Simulation summary

amorphous InGaZnO4, Zn atom (bonded to 4 O; 2.42 Å from the defect) at interstitial H (charge +1; as a hydroxyl; nearest metals Zn at 2.4 Å, Zn at 2.5 Å, Zn at 2.6 Å, In at 2.7 Å and Zn at 2.9 Å)
functional: HSE06 on r2SCAN geometries
remark: such values missed their lab check; a learned potential made the glass; includes a lasting rearrangement of the glass
QCC C_Q for Zn-67: -19.2 MHz

wurtzite AlN [P63mc], vacancy of Al next to a vacancy of N, charge +3, spin 3/2, about Cs symmetry, nucleus: Al with 4 N at 1.89 to 1.90 Å, 2.84 Å from the atom with the most spin
functional: PBEsol on HSE06 geometries
remark: a state with opposed spins is lower; the ground state is unsure; the isotropic part lacks core polarization
a_iso(²⁷Al): 3.62 MHz
²⁷Al dipolar hyperfine coupling b (A∥ = a_iso + 2b): 0.22 MHz

AlEt3 adsorbed on hydroxylated monoclinic HfO2(-111), with 2.3 terminal OH and 2.3 bridging OH per nm², molecular adsorbate, areal density 0.76 nm⁻²
functional: HSE06-D3//r2SCAN+rVV10
remark: not checked against measurements; counts from the monomer, though the vapour can be largely dimers; a bond of the surface opens
E_ads (negative for stable adsorption): -2.37 eV

dissociative electron attachment to gas-phase TiO(OH) yielding O⁻ and Ti(OH)
functional: B2GP-PLYP-D3(BJ)//ωB97X-D3(BJ)
remark: not checked against measurements; a ground state's spin is unsure
thermodynamic energy threshold E_thr at 0 K: 5.69 eV

gas-phase dissociation InCl3(AsH3)⁺ (in loosely held pieces) → InCl3⁺ + AsH3
functional: ωB97M-V//ωB97X-D3(BJ)
remark: not checked against measurements; DFT may falsely share the charge between the ion's pieces
0 K dissociation energy: 2.05 eV

Cu (111), bare, reaction Hf(NEtMe)4 → Hf(NEtMe)3* + NEtMe* (Hf(NEtMe)4 = tetrakis(ethylmethylamido)hafnium), simulation cell cross-section 1.48 nm²
functional: r2SCAN+rVV10
remark: not checked against measurements
ΔEr for forming the adsorbed products from the non-interacting reactants, with the surface annealed: -2.09 eV

alpha-quartz SiO2, complex formed by a fluorine substitutional on oxygen and a tin substitutional on silicon, charge 0, spin 1/2, about C1 symmetry, nucleus: Sn with 3 O at 1.93 to 1.97 Å, part of the defect and with the most spin
functional: PBEsol on HSE06 geometries
remark: the isotropic part lacks core polarization
isotropic ¹¹⁹Sn hyperfine coupling constant A_iso: -14653 MHz
anisotropic ¹¹⁹Sn hyperfine coupling constant b (A∥ = a + 2b): -252 MHz

GaFBr⁻ formation by electron attachment to gas-phase GaFBr2 with loss of a neutral bromine atom
functional: ωB97M-V//ωB97X-D3(BJ)
remark: not checked against measurements
thermodynamic energy threshold E_thr at 0 K: 0.34 eV

fluorite-type PtGa2 [Fm-3m]
functional: DFT-r2SCAN
remark: not checked against measurements
ρ₀λ figure of merit in the constant-mean-free-path approximation: 8.14 ×10⁻¹⁶ Ω m²

EtOH adsorbed on hydroxylated anatase TiO2(001), with 4.7 terminal OH per nm², molecular adsorbate, areal density 0.78 nm⁻²
functional: rev-vdW-DF2//r2SCAN+rVV10
remark: not checked against measurements; the real surface's reconstruction is left out
E_ads (negative for stable adsorption): -0.69 eV

c-Si, manganese at a substitutional site, charge +1, spin 1, about Td symmetry, nucleus: Si with 4 Si at 2.36 Å, 7.69 Å from the atom with the most spin, mean of 12 alike
functional: DFT-HSE06
remark: may be spin-contaminated; the isotropic part lacks core polarization
isotropic ²⁹Si hyperfine parameter A_iso: 1.23 MHz
anisotropic HF interaction constant b for ²⁹Si (defined by A∥ = a + 2b): 0.79 MHz

Mo3 Sb7 [Im-3m], cell and coordinates from the r²SCAN meta-GGA
functional: r2SCAN with spin–orbit coupling
ρ₀λ figure of merit in the constant-mean-free-path approximation: 25.5 ×10⁻¹⁶ Ω m²

Ge-I, arsenic at a substitutional site, [defect] = 1×10²⁰ cm⁻³, q = +1, ignoring scattering from mobile carriers
functional: r2SCAN + T-matrix and Boltzmann transport
remark: this method missed its lab check on dopants that give free carriers
mean phonon-defect scattering rate τ⁻¹ at a frequency of 0.5 THz: 0.00064 ns⁻¹
mean phonon-defect scattering rate τ⁻¹ at a frequency of 1 THz: 0.014 ns⁻¹
mean phonon-defect scattering rate τ⁻¹ at a frequency of 1.5 THz: 0.12 ns⁻¹
mean phonon-defect scattering rate τ⁻¹ at a frequency of 2 THz: 1.7 ns⁻¹
mean phonon-defect scattering rate τ⁻¹ at a frequency of 3 THz: 2.8 ns⁻¹
mean phonon-defect scattering rate τ⁻¹ at a frequency of 4 THz: 1.0 ns⁻¹

reaction MoOCl4* + B* → MoOCl3* + BCl* on Mo(110) precovered with 23.2 B per nm², cell cross-section 1.12 nm^2
functional: r2SCAN+rVV10//rev-vdW-DF2
remark: this method puts whole depositions too far uphill; an adsorbed state may be short-lived
energy change of the surface reaction, each species adsorbed on its own: -1.56 eV

defective SrHfO3 in the perovskite structure with 1 Sr vacancy and 2 Hf-site Ta per 8 f.u., lowest-energy config. found, stress = 0, SG P1, pseudocubic a ≤ b ≤ c
functional: DFT-PBEsol
remark: the same calculation in r2SCAN+rVV10 missed its lab check; the cell is polar, so this may be a frozen ferroelectric's response
frequency of the soft mode polarized along a: 187 cm^-1
soft TO mode frequency for E ∥ b: 90 cm^-1
polar soft-mode frequency ωSM along c: 199 cm^-1
proportion of the ionic dielectric response along a arising from the soft phonon: 0.19
b-axis soft-mode contribution normalized to the b-axis ionic dielectric constant: 0.15
soft-mode fraction of the ionic dielectric tensor component ε_ion,cc: 0.11

wz-ZnO with a cation-site Ca concentration of 8.33%, (0001) thin film under +1% biaxial strain, one quasirandom Zn44Ca4O48 supercell, monodomain state
functional: DFT (LDA)
remark: not checked against measurements
33 component of the piezoelectric stress tensor e: 1.66 C/m²
31 component of the piezoelectric stress tensor e: -0.60 C/m²
15 component of the piezoelectric stress tensor e: -0.46 C/m²
clamped-film piezoelectric coefficient e31,f: -1.67 C/m²

reaction Ru(chd)* + O* → Ru(cyclo[CH2CHCHCHCHCH])* + OH* on Ru(10-11), chd: 1,3-cyclohexadiene
functional: harmonic transition-state theory on RPBE//rev-vdW-DF2
200 °C forward rate constant per site at unit coverages, log10(k/s⁻¹): 3.8
300 °C forward rate constant per site at unit coverages, log10(k/s⁻¹): 5.5
400 °C forward rate constant per site at unit coverages, log10(k/s⁻¹): 6.7
log10 of the reverse rate coefficient in s⁻¹ per surface site at 300 °C, for unit coverages of the reacting species: 7.3

the reaction Ti(CH3CH(CH3)O)(CH3C(CH3)O)* → Ti(CH3CH(CH3)O)* + CH3C(CH3)O* on Si-terminated C49-TiSi2(021) (axes a < c < b)
functional: r2SCAN+rVV10//rev-vdW-DF2
remark: this method puts whole depositions too far uphill; the surface itself rearranges
energy change of the surface reaction, each species adsorbed on its own: 0.72 eV

t-ZrO2, potassium at an interstitial site
functional: DD-RSH-CAM
remark: a lower state may be missing; the carriers may be the host's own; this method missed its lab check on levels
emission linewidth at room temperature for hole capture by the 0 charge state: 0.47 eV

reaction cyclo[CH(Si)CHCHCHCH]* → (Cp)* + Si* on Ni-terminated δ-Ni2Si(100) (axes b < a < c)
functional: rev-vdW-DF2
remark: this method missed its lab check
ETS − EIS, with the adsorbed reactant as initial state: 0.67 eV

gas-phase dissociative ionization e⁻ + GaH(NMe2) → Ga(NMe2) + H⁺ + 2 e⁻
functional: PBE0-D3(BJ)//ωB97X-D3(BJ)
remark: not checked against measurements
thermodynamic energy threshold E_thr at 0 K: 14.94 eV

B substituting for one Ni atom at a depth of 1.6 Å in Ni/Si-terminated NiSi(010), cell edges b₀ < a₀ < c₀, B sits off the site in the optimized structure
functional: r2SCAN+rVV10 on rescaled rev-vdW-DF2 geometries
remark: the same calculation in rev-vdW-DF2 missed its lab check on pure metals
energy to replace one nickel atom with boron, referred to gaseous BH3 less 3/2 H2 and to ferromagnetic solid nickel: 1.29 eV
energy of segregation from the corresponding site 5.0 Å deep to this site (negative if favorable): -0.71 eV

unsupported 8-cation-layer Hf0.5Zr0.5O2 (-111) slab cleaved from the monoclinic P21/c phase, bare, with alternating planes of hafnium and zirconium
functional: r2SCAN+rVV10
remark: not checked against measurements
effective coordination number CN_eff for cation plane 7, starting from the termination with the higher vacuum level: 6.8
effective coordination number CN_eff for cation plane 8, starting from the termination with the higher vacuum level: 5.8

bond cleavage in CH3CCH* yielding CH3CC* + H* on ε-TaN(10-11) terminated by N atoms
functional: harmonic transition-state theory on r2SCAN+rVV10//rev-vdW-DF2
remark: the same calculation in rev-vdW-DF2 missed its lab check on barriers
log₁₀ of the forward rate constant kf (s⁻¹) at 200 °C: -0.8
log₁₀ of the forward rate constant kf (s⁻¹) at 300 °C: 1.8
log₁₀ of the forward rate constant kf (s⁻¹) at 400 °C: 3.6
log10 of the reverse rate coefficient in s⁻¹ per surface site at 300 °C, for unit coverages of the reacting species: 1.3
log10 of the reactive sticking probability at 300 °C: 0.0

gas-phase reaction AlH2(OiPr) → AlH2(OH) + propene
functional: CCSD(T)//PBE0-D3(BJ)
remark: not checked against measurements
ΔrH(298 K): 53.1 kJ mol⁻¹

MgCl2 bulk [R-3m], etch reaction MgCl2(s) + 2 N2H4(g) → MgCl2(N2H4)2(g)
functional: rev-vdW-DF2//r2SCAN+rVV10
remark: only r2SCAN+rVV10 has a lab check's verdict
overall reaction energy, normalised to the number of atoms removed: -0.11 eV

aqueous-phase oxidation of Si(GeH3)2(OH)-GeH3 (a model cluster for SiGe) with H2O2 at the Si-Ge bond, 3 additional explicit water molecules, 1 M etchant, stepwise oxidation
functional: ωB97M-V/SMD//B3LYP-D4
remark: this method missed its lab check; in ωB97M-V/SMD it lies below a neighboring minimum, so is no barrier from that side
free energy of TS1 (Si–O formation with H transfer) relative to the isolated reactants at 25 °C: 75.4 kJ mol⁻¹

a-InGaZnO (In:Ga:Zn = 2:1:3), O atom (bonded to 1 In, 1 Ga and 2 Zn; 3.34 Å from the defect) at an O vacancy holding two H (charge +2; as one H on metal and a hydroxyl; the missing O was bonded to 1 In and 3 Zn; nearest metals Zn at 1.7 Å, Zn at 2.2 Å, Zn at 2.2 Å, In at 2.5 Å and Zn at 3.0 Å)
functional: DFT-r2SCAN
remark: such values missed their lab check; a learned potential made the glass
NQCC C_Q for ¹⁷O: 4.13 MHz
quadrupolar asymmetry parameter ηQ: 0.25

gaseous ZrF3Cl, name: chlorotrifluorozirconium
functional: ωB97M-V//ωB97X-D3(BJ)
vertical IP: 12.55 eV

3C-SiC
functional: HSE06 (as a correction to r2SCAN forces)
cell parameter a: 4.344 Å
experimental value: a = 4.359 Å (β (fcc))

pre-reaction complex of the gas-phase reaction Al(CH3)3 + SiH3OSiOSiH3 → Al(Si(CH3)(OSiH3)2)(CH3)2, singlet; second reactant: a molecular model of a twofold Si, which is a silylene; surface modeled: silica
functional: ωB97X-D3(BJ)
Al–C distance (bond broken in the reaction): 2.06 Å
bond order (Mayer) of the Al–C bond broken on going from reactants to products: 0.74
aluminum–silicon distance for the bond that the reaction forms: 2.82 Å
bond order (Mayer) of the Al–Si bond formed on going from reactants to products: 0.12
silicon–carbon distance for the bond that the reaction forms: 2.45 Å
bond order (Mayer) of the Si–C bond formed on going from reactants to products: 0.40

gas-phase bond fission of MoCl3Br yielding MoCl3 + Br
functional: r2SCAN-D4//ωB97X-D3(BJ)
remark: not checked against measurements
0 K bond dissociation energy: 3.08 eV